DFT results

PBE0-D3(BJ) predicts that gaseous RuI3 has a shortest Ru-I distance (centre to ligand) of 2.486 Å, a longest Ru-I distance (centre to ligand) of 2.523 Å, an intrinsic atomic orbital charge on the central Ru of 0.58 e and a Bader charge on the central Ru of 0.64 e.